Simulation summary

Within r2SCAN, SrCu$_3$ (No. 166) is found to have a D(E) averaged from about 0.4 eV below to about 0.4 eV above E$_F$ of 0.369 states/eV per atom.